Calculated properties

When Cd on Si's site in 3C-SiC [F-43m] (charge +1, 3 unpaired electrons, no free-carrier scattering, 1e20 defects/cm³, 300 K, relaxation-time approximation) is calculated with r2SCAN + T-matrix and Boltzmann transport (remark: this method missed its lab check on dopants that give free carriers; the defect's scattering is probably a little low; leaves out scattering by the defect's spin or reorientation; may not be converged in the phonon mesh), the upper cutoff frequency for 50% of the cumulative phonon thermal conductivity is 2.6 THz and the Λph at 50% cumulative κph is 600 nm.